Rb₂H₂Te (C2/c), (010) slab, film thickness 11.8 Å by SCAN+rVV10 (remark: doubtful: it includes the strain energy of another functional's geometry) -> surface energy 0.24 J/m²
Pd2Sn4Sb (R-3m) by HSE06 -> density of states within about 0.4 eV of the Fermi level 0.414 states/eV per atom
Co₃Rh₂ (I4/mmm), (101) slab, film thickness 5.1 Å by PBEsol -> net magnetic moment 1.29 μB per atom
B₄CO₄ (I4̄), (110) slab, film thickness 12.1 Å by HISS -> calculated smallest direct gap 7.265 eV
LuVO₄ (lutetium orthovanadate), slab cut parallel to the (001) plane, film thickness ~8 Å, plane indexed on the ordered lattice, Se replacing the outermost O atoms by HSE12s -> net magnetic moment 0.17 μB per atom
InGaSTe (P-6m2), Bi substituting for Te, 1 in 8 by MACE-MPA-0+D3(BJ) (machine-learned potential) -> substitution energy 0.88 eV
Sc₂Sb (P4/nmm), (101) slab, film thickness 7.3 Å by PET-OMat-S (machine-learned potential) -> surface energy 1.25 J/m²
NbTaSc₂Ge₂ (P4̄m2) by PBEsol -> lowest optical phonon at the zone centre (negative if imaginary) 123.9 cm⁻¹
La₂OS₂ (Ibam), neutral S vacancy defect, supercell of 30 atoms by SCAN+rVV10 (remark: doubtful: the moment doesn't fit the electron count, so bands are partly filled on this k-mesh) -> net spin moment of the cell 1.099 μB, largest spin moment on one atom 0.060 μB
In₆N₅As (P3m1), neutral In vacancy defect (site 6 of 6), supercell of 36 atoms by PBEsol (remark: doubtful: the moment doesn't fit the electron count, so bands are partly filled on this k-mesh) -> calculated gap between filled and empty levels 0.000 eV
Cu3PS2Se2 (Fmm2) by SOGGA -> calculated band gap 0.31 eV
Tl2MnBr4Cl2 (I4/mmm) by PBEsol -> density 5.875 g/cm³, mean distance to the nearest neighbour 2.593 Å, lattice constant a 7.099 Å, lattice constant c 9.582 Å, mean distance from Br to its nearest neighbour 2.425 Å, mean distance from Cl to its nearest neighbour 2.232 Å
GaIn₅N₆ (P2) by HSE06 -> calculated widest gap near the Fermi level 0.794 eV, calculated gap between filled and empty levels 0.794 eV
Heusler GaPd₂Sc, (110) slab, film thickness 11.1 Å by HSE06 -> density of states within about 0.2 eV of the Fermi level 0.450 states/eV per atom
La2Ni4AlP3 (P-4m2), neutral P vacancy (4-fold site), 30-atom cell by PBEsol -> density of states within about 0.4 eV of the Fermi level 0.684 states/eV per atom
Y₈P₃S₄ (C2/m), neutral S vacancy defect (site 3 of 3), supercell of 30 atoms by HSE06 -> density of states within about 0.4 eV of the Fermi level 0.351 states/eV per atom
Zn₂CdSeTe₂ (I4̄m2) by r2SCAN -> calculated widest gap near the Fermi level 1.299 eV, calculated gap between filled and empty levels 1.299 eV
MgZrGa2 (P4/mmm), Si substituting for Ga, 1 in 16 by PET-OMAD-S (machine-learned potential) -> substitution energy 0.13 eV
Al₄Cu₄Mo₃ (Cm) by SG4 -> density of states within about 0.4 eV of the Fermi level 0.526 states/eV per atom
TiHf₃S₅Se₃ (Cm) by HSEsol -> calculated band gap 1.06 eV
ordered InAs₀.₅Sb₀.₅ (I4̄2d) by PET-OMAD-S (machine-learned potential) -> bulk modulus 47 GPa
hexagonal titanium diboride, (101̄1) slab, film thickness 10.1 Å by r2SCAN -> calculated band gap 0.00 eV [lab value: bulk TiB2 (P6/mmm): band gap 0 eV (a metal, no gap)]
NbTa₃TiC₄ (Cm) by PET-OMat-S (machine-learned potential) -> transverse speed of sound in a polycrystal 3.658 km/s, elastic Debye temperature 524.1 K
Ca2BiSb (R3m), neutral Ca vacancy (site 2 of 2), 32-atom cell by HSE12s -> density of states within about 0.4 eV of the Fermi level 0.204 states/eV per atom
Zn₃AuIr₂ (P2/m) by HISS -> calculated band gap 0.00 eV
SnLu₄GeTe₂ (I4̄) by r2SCAN -> hole mass (harmonic mean over directions) 0.581 m_e
HgZnC4N4Se4 (P1), neutral C vacancy, 28-atom cell by PBEsol (remark: doubtful: it relaxed to a cell whose proportions differ from the given one's by over 8%) -> net spin moment of the cell 2 μB, largest spin moment on one atom 0.746 μB
LuLi₂KSb₂ (P3̄m1), (112̄0) slab, film thickness 11.5 Å by PET-OMAD-S (machine-learned potential) -> surface energy 0.52 J/m²
delafossite ScCuO2 (R-3m), Mn substituting for Sc, 1 in 13 by PBEsol -> substitution energy 5.34 eV
NbTi₃ (Amm2), (010) slab, film thickness 7.9 Å by vdW-DF-cx -> work function 2.81 eV
delta-Ni₂Al₃, Pt at the Al position (6-fold site), on 1 of 18 sublattice sites by r2SCAN -> lattice constant a 4.024 Å, lattice constant c 4.860 Å, mean distance from the doped site to its 6 nearest neighbours 2.524 Å, change in volume per atom 0.858 %
ordered Sn₀.₅Ge₀.₅O₂ (C2/m) by HSE06 -> calculated widest gap near the Fermi level 4.094 eV, calculated gap between filled and empty levels 4.094 eV